First-principles data

crystal, case, theory, remark, lowest formation energy plus long-range migration barrier (charge +1) [eV]
H interstitial in low-density amorphous InGaZnO4 (4.75 g/cm³), "Δμ = 0 relative to ½H2, EF = CBM, sample 3 with 168 atoms", HSE06 (relaxed in HSE06), "a learned potential made the glass; the activation energy is too high, to judge by measurements", 0.67